DFT results

Calculations on the bound Cl–vacancy pair, with the vacancy on the Si site, in tungsten silicide WSi₂ [#139] with r2SCAN+rVV10 on rescaled r2SCAN geometries (remark: not checked against measurements) yield a base-10 logarithm of the number of vacancies per host atom needed to bind half of the chlorine atoms at 100 °C of -92.4, a base-10 logarithm of the number of vacancies per host atom needed to bind half of the chlorine atoms at 400 °C of -51.4 and a base-10 logarithm of the number of vacancies per host atom needed to bind half of the chlorine atoms at 800 °C of -32.4.